Calculations on tin-119 Mössbauer spectra of Li5Fe3Sn2O10 (P-1, #2) with r2SCAN meta-GGA yield an isomeric shift of Sn referred to CaSnO3 or SnO2 of 0.24 mm/s, a ΔEQ(Sn) of -0.36 mm/s, a zz component of the Sn electric-field-gradient tensor in its principal axis system of 4.29 ×10²¹ V/m² and a ηQ(Sn) of 0.25.

With r2SCAN+rVV10, we obtain for the 119Sn Mössbauer spectrum of PtSnS4 (P2/m) an isomeric shift of Sn referred to CaSnO3 or SnO2 of 1.31 mm/s, a ΔEQ(Sn) of 0.49 mm/s, a zz component of the Sn electric-field-gradient tensor in its principal axis system of -5.38 ×10²¹ V/m² and a ηQ(Sn) of 0.84.

Calculations on tin-119 Mössbauer spectra of Sr2SnSb4 (P-4m2, #115) with r2SCAN+rVV10 yield an isomeric shift of Sn referred to CaSnO3 or SnO2 of 1.92 mm/s, a ΔEQ(Sn) of -0.01 mm/s, a zz component of the Sn electric-field-gradient tensor in its principal axis system of 0.179 ×10²¹ V/m² and a ηQ(Sn) of 0.00.

Calculations on the 119Sn Mössbauer spectrum of Ca2Pd3Sn2 (C2/m) with r2SCAN meta-GGA yield an isomeric shift of Sn referred to CaSnO3 or SnO2 of 1.88 mm/s, a ΔEQ(Sn) of 0.70 mm/s, a zz component of the Sn electric-field-gradient tensor in its principal axis system of -7.88 ×10²¹ V/m² and a ηQ(Sn) of 0.70.

Calculations on tin-119 Mössbauer spectra of MgNi2Sn (P63/mmc, #194) with r2SCAN meta-GGA yield an isomeric shift of Sn referred to CaSnO3 or SnO2 of 1.68 mm/s, a ΔEQ(Sn) of -1.98 mm/s, a zz component of the Sn electric-field-gradient tensor in its principal axis system of 23.9 ×10²¹ V/m² and a ηQ(Sn) of 0.00.

Calculations on tin-119 Mössbauer spectra of InSnCl3 (R3c, #161) with r2SCAN+rVV10 yield an isomeric shift of Sn referred to CaSnO3 or SnO2 of 3.80 mm/s, a ΔEQ(Sn) of 1.05 mm/s, a zz component of the Sn electric-field-gradient tensor in its principal axis system of -12.7 ×10²¹ V/m² and a ηQ(Sn) of 0.00.

Calculations on the 119Sn Mössbauer spectrum of Nb4SnGeB2 (P-6m2) with r2SCAN meta-GGA yield an isomeric shift of Sn referred to CaSnO3 or SnO2 of 1.93 mm/s, a ΔEQ(Sn) of 2.23 mm/s, a zz component of the Sn electric-field-gradient tensor in its principal axis system of -26.9 ×10²¹ V/m² and a ηQ(Sn) of 0.00.

With r2SCAN meta-GGA, we obtain for the 119Sn Mössbauer spectrum of FeSnIrO6 (P-31c) an isomeric shift of Sn referred to CaSnO3 or SnO2 of 0.40 mm/s, a ΔEQ(Sn) of -0.44 mm/s, a zz component of the Sn electric-field-gradient tensor in its principal axis system of 5.30 ×10²¹ V/m² and a ηQ(Sn) of 0.00.

With r2SCAN meta-GGA, we obtain for the 119Sn Mössbauer spectrum of Cu5Sn (Cmmm) an isomeric shift of Sn referred to CaSnO3 or SnO2 of 1.58 mm/s, a ΔEQ(Sn) of -0.20 mm/s, a zz component of the Sn electric-field-gradient tensor in its principal axis system of 2.21 ×10²¹ V/m² and a ηQ(Sn) of 0.65.

With r2SCAN meta-GGA, we obtain for tin-119 Mössbauer spectra of NbSnBi (Fddd, #70) an isomeric shift of Sn referred to CaSnO3 or SnO2 of 2.10 mm/s, a ΔEQ(Sn) of 2.07 mm/s, a zz component of the Sn electric-field-gradient tensor in its principal axis system of -24.1 ×10²¹ V/m² and a ηQ(Sn) of 0.47.

Calculations on tin-119 Mössbauer spectra of Y3Rh8Sn (R3m, #160) with r2SCAN meta-GGA yield an isomeric shift of Sn referred to CaSnO3 or SnO2 of 2.07 mm/s, a ΔEQ(Sn) of 0.06 mm/s, a zz component of the Sn electric-field-gradient tensor in its principal axis system of -0.70 ×10²¹ V/m² and a ηQ(Sn) of 0.00.

Calculations on tin-119 Mössbauer spectra of Sc4PtSnO (Cmcm, #63) with r2SCAN meta-GGA yield an isomeric shift of Sn referred to CaSnO3 or SnO2 of 1.80 mm/s, a ΔEQ(Sn) of 0.34 mm/s, a zz component of the Sn electric-field-gradient tensor in its principal axis system of -4.08 ×10²¹ V/m² and a ηQ(Sn) of 0.16.

With r2SCAN+rVV10, we obtain for tin-119 Mössbauer spectra of Pb4SnTeS4 (R3m, #160) an isomeric shift of Sn referred to CaSnO3 or SnO2 of 3.70 mm/s, a ΔEQ(Sn) of 0.04 mm/s, a zz component of the Sn electric-field-gradient tensor in its principal axis system of -0.43 ×10²¹ V/m² and a ηQ(Sn) of 0.00.

Calculations on tin-119 Mössbauer spectra of LaNi4Sn (Cmmm, #65) with r2SCAN meta-GGA yield an isomeric shift of Sn referred to CaSnO3 or SnO2 of 1.56 mm/s, a ΔEQ(Sn) of 0.46 mm/s, a zz component of the Sn electric-field-gradient tensor in its principal axis system of -5.00 ×10²¹ V/m² and a ηQ(Sn) of 0.86.

With r2SCAN meta-GGA, we obtain for tin-119 Mössbauer spectra of Y3RhIr2ZnSn2 (Amm2, #38) an isomeric shift of Sn referred to CaSnO3 or SnO2 of 1.68 mm/s, a ΔEQ(Sn) of 0.24 mm/s, a zz component of the Sn electric-field-gradient tensor in its principal axis system of -2.90 ×10²¹ V/m² and a ηQ(Sn) of 0.18.

Calculations on tin-119 Mössbauer spectra of UCoSn (P-62m, #189) with r2SCAN meta-GGA yield an isomeric shift of Sn referred to CaSnO3 or SnO2 of 1.68 mm/s, a ΔEQ(Sn) of -0.67 mm/s, a zz component of the Sn electric-field-gradient tensor in its principal axis system of 7.10 ×10²¹ V/m² and a ηQ(Sn) of 0.95.